DFT results

According to PBEsol, the step running along the [1-12] direction on the (110) facet of Rh (space group Fm-3m, No. 225) (vicinal model: unreconstructed (13 11 -1), single-height steps, terrace width = 13.1 Å) has a drop in ledge energy per repeat length on geometry optimization of 23 meV, a number of missing neighbors within 3.20 Å per step period, in excess of those of the terraces of 1, a repeat distance along the step of 4.62 angstrom and a ledge height of 1.33 angstrom.
According to PBEsol, an open step edge running parallel to [11-2] on Ti-terminated (111) terraces of TiN (space group Fm-3m, No. 225) ((153) vicinal surface, unreconstructed, single-layer step, terrace 4.5 Å, second-lowest edge termination in PBEsol at midway chemical potentials, lowest-coordinated atom Ti with 2 neighbours, zero net excess relative to bulk and terraces) has a drop in ledge energy per repeat length on geometry optimization of 382 meV, a number of missing neighbors within 2.53 Å per step period, in excess of those of the terraces of 2, a repeat distance along the step of 5.16 angstrom and a ledge height of 2.43 angstrom.